In4GaAlAs6 in Cm by r²SCAN -> me* 0.03 m₀